DFT results

rev-vdW-DF2 predicts that SiHCl₃ on Ni/Si-terminated NiSi(111) with 6.9 preadsorbed Cl atoms/nm² (in-plane cell area 1.16 nm²) has a Cl-Si bond length within the adsorbate of 2.04 Å and a Si-H bond length within the adsorbate of 1.48 Å.